Simulation summary

compound  symmetry  case  functional  result
monoclinic ZrO2  P21/c  Mn on Zr's site, charge +1, spin 2, about C1 symmetry  HSE06  total manganese spin population 2.99 electrons; total oxygen spin population 1.01 electrons; total zirconium spin population 0.00 electrons
rutile TiO2  No. 136  Ti-site Mn (Mn_Ti), charge 0, spin 3/2, about D2h symmetry  r²SCAN on HSE06 geometries  total manganese spin population 2.80 electrons; total oxygen spin population 0.14 electrons; total titanium spin population 0.06 electrons